First-principles data

Task: estimate the MVS result for PbCd₃Se₃Te in Pmm2.
Answer: calculated widest gap near the Fermi level 2.025 eV and calculated gap between filled and empty levels 2.025 eV

Task: estimate the r²SCAN result for a substitutional Hf impurity at the Nb site (Hf_Nb) in Nb₂Zn₃Ga in R3̄m (1 in 8).
Answer: lattice constant a 4.999 Å, lattice constant c 12.49 Å, mean distance from the doped site to its 16 nearest neighbours 3.002 Å and change in volume per atom 0.981 %

Q: What does HSEsol give for a substitutional Pd impurity at the Cu site (Pd_Cu) in Ag₂CuAl₂ in R3m (1 in 7)?
A: The density of states within about 0.4 eV of the Fermi level is 0.258 states/eV per atom.

Q: What does HSE03 give for a substitutional Ag impurity at the Cd site (Ag_Cd) in a sheet of CdI₂ (1 in 12)?
A: The calculated widest gap near the Fermi level is 2.684 eV, the calculated gap between filled and empty levels is 0.150 eV, the net spin moment of the cell is 1 μB and the largest spin moment on one atom is 0.208 μB.

Task: estimate the r²SCAN result for a neutral Al-on-Nb antisite in Nb2NiAl3 in P63/mmc (36-atom cell, from the pure elements).
Answer: defect formation energy 1.56 eV

Q: What does vdW-DF3-opt2 give for a substitutional Ta impurity at the In site (Ta_In) in CdIn₂O₄ in I4₁/amd (1 in 8) (remark: doubtful)?
A: The substitution energy is -2.28 eV.

Q: What does TM give for a neutral Fe vacancy (V_Fe) in a sheet of FePd₂O₆ (36-atom cell)?
A: The work function is 7.31 eV.

Q: What does MACE-MPA-0 (machine-learned potential) give for a substitutional Ag impurity at the Ir site (Ag_Ir) in Mg₃Ir₂Cu in C2/m (1 in 8)?
A: The substitution energy is 0.08 eV.

Q: What does GGA-PBEsol give for GdNiAl in P6̄2m?
A: The net moment is 2.37 μB per atom.

Q: What does HSE06+D3(BJ) give for In₂GaTeSe₂ in P3m1?
A: The calculated widest gap near the Fermi level is 0.799 eV and the calculated gap between filled and empty levels is 0.799 eV.

Q: What does LDA give for Sc substituting for Zn in kesterite Cu2ZnGeS4 in I-4 (1 in 5) (remark: doubtful: the moment doesn't fit the electron count, so bands are partly filled on this k-mesh)?
A: The net spin moment of the cell is 0.618 μB and the largest spin moment on one atom is 0.143 μB.

Q: What does r2SCAN+SOC give for TiMo₃Te₈ in Cm?
A: The density of states within about 0.4 eV of the Fermi level is 0.434 states/eV per atom.